crystal, symmetry, functional, result
Tl2Cu5Te5, Cmcm, GGA-PBEsol, K0 35 GPa
rhombohedral FeSiTe3, #148, r2SCAN+rVV10, E_form -0.04 eV/atom